Calculated properties

| crystal | theory | remark | Ta-Si distance (new bond, first product) [Å] | Mayer bond index for the Ta-Si bond formed in the first product | Hirshfeld charge q(Ta) in the first product [e] |
|---|---|---|---|---|---|
| gas-phase conversion of TaBr5 to Ta(SiHCl2)Br4 via silylation by SiH2Cl2 with release of HBr | ωB97X-D3(BJ) | an atom bridges the metal and another atom in the product | 2.55 | 0.86 | 0.37 |